Ba2CoCrO5 (Ima2) was studied in PBE+U, where its largest atomic spin magnetic moment equals 2.590 Bohr magnetons.
Within HSE06, Co3AsO8 (R-3m) (P = 20 GPa) is found to have a largest atomic spin magnetic moment of 0.530 Bohr magnetons.
Within r2SCAN, La3TiAl2O9 (P-3m1) ((11-20) plane strained biaxially by +3%, remaining dimensions unchanged) is found to have a largest atomic spin magnetic moment of 0.752 Bohr magnetons, an E_strained − E_unstrained of 16.44 meV/atom and a mean in-plane stress (negative in compression) of 11.03 GPa.
Within HSE06, TiAlO3 (R-3) (+1.5% (0001) biaxial strain) is found to have a largest atomic spin magnetic moment of 0.863 Bohr magnetons.
HoBi2O4I (P4/mmm) was studied in PBEsol, where its largest atomic spin magnetic moment equals 3.826 Bohr magnetons.
Within DD-r2SCANH, EuI2 (Pnma) is found to have a largest atomic spin magnetic moment of 6.665 Bohr magnetons.
PuCl3 (P63/mmc) was studied in PBEsol (remark: doubtful), where its largest atomic spin magnetic moment equals 4.771 Bohr magnetons.
FeZn6 (Fm-3m) was studied in LDA (remark: doubtful), where its largest atomic spin magnetic moment equals 0.903 Bohr magnetons.